{"formula": "AlN", "sg": "F-43m", "xc": "r2SCAN+D3", "TO phonon at Γ [cm⁻¹]": 673, "experiment": "zone-centre TO phonon 651 cm⁻¹ (zincblende)"}